Computed values

Calculations on the (100) surface of InMnF3 (Ama2) (4.1 Å film) with DFT-HSE06 (remark: not the ground state) yield a total magnetic moment per atom of 1.0 μB per atom.
Calculations on a (101)-oriented surface of Sc3RhNi2 (No. 123) (9.0 Å film) with DFT-HSE06 (remark: doubtful: it includes the strain energy of another functional's geometry) yield a surface energy γ of 1.9 J/m².
Calculations on aluminum incorporated on the zinc sublattice in CdZn2O3 (No. 119) (1 in 10) with DFT-r2SCAN yield a lattice parameter a of 3.297 Å, a c of 14.41 Å, a ⟨d⟩ from the doped site to its 4 NNs of 1.790 Å and a relative variation of the volume per atom of -0.585 %.
With EV93, we obtain for IrRh4 (I4/m) a computed energy band gap of 0.0 eV.
With MACE-MPA-0 (machine-learned potential), we obtain for Ti2WNi (No. 123) a shear modulus (VRH average) of 48.86 GPa, a Hill-averaged Young's modulus of 132.4 GPa, a second-order elastic constant C11 of 221.4 GPa, a second-order elastic constant C12 of 129.8 GPa, a second-order elastic constant C13 of 109.2 GPa and a second-order elastic constant C33 of 232.6 GPa.
Calculations on VPd2Au2 (No. 139) with DFT-PBEsol (remark: without LO-TO splitting) yield a highest-frequency Γ mode without LO–TO splitting of 264 cm⁻¹.
With DFT-PBEsol, we obtain for Sr2SiO4 (strontium orthosilicate) (No. 11) a V/N of 15 Å³/atom.
Calculations on ZrScIr3In2 (No. 6) with DFT-HSE06 (remark: doubtful: it includes the strain energy of another functional's geometry) yield a ΔH_f of -0.8 eV atom⁻¹.
With PET-OMAD-S (machine-learned potential), we obtain for AgIn2PTe2 (No. 119) a V/N of 30 Å³/atom.
Calculations on molybdenum incorporated on the manganese sublattice in Mn2Ga5 (No. 127) (1 in 12) with DFT-r2SCAN yield a density of states N(E) averaged over approximately E_F ± 0.4 eV of 0.354 states/eV per atom, a spin polarization around the Fermi energy of 8.22 %, a net spin magnetic moment per cell of 29.21 Bohr magnetons and a highest spin magnetic moment among all atomic sites of 3.085 Bohr magnetons.
Calculations on a (001)-oriented surface of Y2Nb2C3 (No. 12) (10.9 Å film) with DFT-PBEsol yield a density of states N(E) averaged over approximately E_F ± 0.2 eV of 0.527 states/eV per atom.
With DFT-r2SCAN, we obtain for the (001) surface of ZrO2 (C2/m) (13.0 Å film) an ionisation energy of 8.3 eV.
Calculations on a neutral Si vacancy (site 3 of 4) in Si4C (C2/m) (30-atom cell, Si-rich) with PET-MAD-S 1.6 (machine-learned potential) yield a formation enthalpy of 1.3 eV.
Calculations on neutral yttrium on the silver site in YAgAl (No. 187) (36-atom cell) with AM05 yield a density of states N(E) averaged over approximately E_F ± 0.4 eV of 0.653 states/eV per atom.
With DFT-PBEsol, we obtain for ordered In1.5Ga1.5Se4 (No. 166) a density of states N(E) averaged over approximately E_F ± 0.4 eV of 0.269 states/eV per atom.
With DFT-HSE06, we obtain for the (100) surface of CaRuCuSi2 (I-4m2) (6.0 Å film) a density of states N(E) averaged over approximately E_F ± 0.2 eV of 0.356 states/eV per atom.